| compound | symmetry | system | method | remark | largest on-site spin moment [Bohr magnetons] |
|---|---|---|---|---|---|
| zinc molybdate | C2/m | Cl on the O site (site 3 of 5), 1 out of 16 | DFT (PBEsol) | doubtful: two programs disagree under PBEsol | 0.414 |